Computed values

MgGeTeO6 (#163), Ge antisite on the Te site (GeTe) by r2SCAN with HSE06 band edges (remark: further charges may be stable) => number of unpaired electrons in the 0 charge state 2, number of unpaired electrons in the -1 charge state 1, number of unpaired electrons in the -2 charge state 0.00